Calculated properties

As on N's site next to Mn on Ga's site in wurtzite GaN (P63mc) (charge -1, spin 5/2, about C3v symmetry, nucleus: Ga with 3 N at 1.94 to 1.95 Å and 1 As at 2.25 Å, 3.84 Å from the atom with the most spin, mean of 3 alike) was studied in DD-PBE0 on HSE06 geometries, where its ⁶⁹Ga quadrupolar coupling constant CQ equals -4.71 MHz and its Voronoi atomic spin population ρ equals 0.016 electrons.
Pd on Ga's site in β-Ga2O3 (C2/m) (charge 0, spin 1/2, on the Ga site with 6 O at a mean 2.00 Å, about C1 symmetry, nucleus: Ga with 6 O at 1.89 to 2.10 Å, 3.08 Å from the atom with the most spin) was studied in r²SCAN on HSE06 geometries, where its ⁶⁹Ga quadrupolar coupling constant CQ equals -9.62 MHz and its Voronoi atomic spin population ρ equals 0.000 electrons.